[ωB97M-V/C-PCM//B3LYP-D4] aqueous-phase reaction of H2O with Si(OH)3-SiH2OH (Si cluster model) that breaks the Si-Si bond, 3 further explicit waters, in pure water, associative path (remark: this method missed its lab check; in ωB97M-V/SMD it lies below a neighboring minimum, so is no barrier from that side): G(TS1) − ΣG(isolated reactants) at 25 °C (Si–O bond formation and 2 H transfers) = 92.8 kJ mol⁻¹, Gibbs free energy of the second transition state (H transfer) relative to the separated reactants at 25 °C = 90.7 kJ mol⁻¹
[RPBE at r2SCAN's lattice] 4H-SiC, complex of phosphorus on the silicon site and interstitial oxygen, 4H polytype, charge +1, C1 symmetry, local vibrational mode: the 3rd highest of 3 found about its light atoms, mostly of atoms other than the defect's O and P, in a phonon gap (remark: its lab check passed, but had no case like this; the defect has a further local mode, which wasn't calculated): vibrational frequency in the harmonic approximation = 697 cm-1
[transition-state theory on r2SCAN+rVV10] amorphous Si3N4 with 4.3 NH2 and 4.3 NH per nm², reaction Mo(CO)6 → Mo(CO)5* + CO at a full inhibitor layer of 2,2,6,6-tetramethyl-3,5-heptanedione (enol) (bound by Hthd + NH2* → C11H19O2* + NH3; 1.7 per nm²), less one molecule per cell,, 1.16 nm² cell, gas at 10 Pa (remark: not checked against measurements; its edge-sharing tetrahedra may be unusually reactive; one patch of a glass that a learned potential made; the reference layer relaxed to a lower form; the slab has a lower form; with estimated vibrations): Arrhenius activation energy for reaction from the adsorbed state (250 °C) = 1.22 eV, log10(ν / s⁻¹) of the reaction out of the adsorbed state at 250 °C = 12.2, decadic logarithm of the rate coefficient in s⁻¹ for reaction out of the adsorbed state at 250 °C = 0.4, log10 kr (reverse reaction, kr in s⁻¹) at 250 °C = 8.9, lg of the reactive collision probability at the surface at 250 °C = -10.7
[optB88-vdW//r2SCAN+rVV10] a-Al2O3 with an OH site density of 7.2 sites/nm², reaction [C2H5O]* + Hf(NMe2)4 → NMe2* + [C2H5O]Hf(NMe2)3 (Hf(NMe2)4 = tetrakis(dimethylamido)hafnium) at a full inhibitor layer of ethanol (bound by EtOH + OH* → C2H5O* + H2O; 5.4 per nm²), 1.11 nm² cell (remark: not checked against measurements; from a constrained structure, not a true saddle; one patch of a glass that a learned potential made; the products lie above the transition state; the slab has a lower form): saddle-point energy relative to the isolated reactants = 0.07 eV
[harmonic transition-state theory on rev-vdW-DF2] Al(C2H5)3_ads → Al(C2H5)2_ads + C2H5_ads on CuAl2(001) (θ phase, Al termination, 21.9 preadsorbed Cu/nm²), 1.46 nm² cell (remark: this method missed its lab check on clean surfaces' barriers; the surface itself rearranges; the layer rearranges into a lower form than its reference; an adsorbed state may be short-lived; the layer has a lower arrangement that the search missed; counts from the reactant's rearranged layer; the layer is metastable; may be too fast, as any rise to the separated fragments isn't counted): lg(k_fwd/s⁻¹) at 200 °C = 9.9, lg(k_fwd/s⁻¹) at 300 °C = 10.5, lg(k_fwd/s⁻¹) at 400 °C = 11.0
[scalar-relativistic Hartree-Fock] isolated neutral Hf–Ir atom pair, lowest electronic state found, relative to the separate atoms (remark: not checked against measurements; lacks spin-orbit coupling, which matters here): V(r = 1.1 Å) = 165.5 eV, V(r = 1.2 Å) = 100.4 eV, V(r = 1.3 Å) = 60.71 eV, V(r = 1.4 Å) = 36.17 eV, V(r = 1.5 Å) = 21.08 eV, V(r = 1.6 Å) = 11.83 eV
[ωB97M-V without VV10//ωB97X-D3(BJ)] gaseous AlMe2Cl, name: chlorodimethylaluminium (DMAC): permanent dipole moment = 2.08 D
[transition-state theory on rev-vdW-DF2//r2SCAN+rVV10] a-HfO2 with an OH site density of 6.7 sites/nm², reaction HfCp(NMe2)3 → Hf(C5H5)(NMe2)2* + NMe2* (HfCp(NMe2)3 = (cyclopentadienyl)tris(dimethylamido)hafnium), 1.19 nm² cell, gas at 10 Pa (remark: this method missed its lab check on sticking probabilities; a higher saddle may lie on the way; includes a rearrangement of the surface; no saddle was found; one patch of a glass that a learned potential made; the path is probably at a poor site; the product can fall back, so it assumes a further step that takes 1 s; with estimated vibrations): log10 of the site-normalized net reaction rate in s⁻¹ at 150 °C, with competing channels neglected = -8.5, log10 of the site-normalized net reaction rate in s⁻¹ at 250 °C, with competing channels neglected = -10.8, log10 of the site-normalized net reaction rate in s⁻¹ at 350 °C, with competing channels neglected = -12.3, log10 of the site-normalized net reaction rate in s⁻¹ at 450 °C, with competing channels neglected = -13.4